crystal & method & zero-spin state above the triplet [eV] \\
\hline
[OV]⁰ point defect in the 3C polytype of SiC at (+0.2, +0.2, −1) percent strain & r²SCAN with broken-symmetry determinants & 0.19 \\
NV⁻ center in diamond with Ge at the back site under (−0.4, 0, −0.4)% strain & r²SCAN energies of spin-polarised determinants & 0.21 \\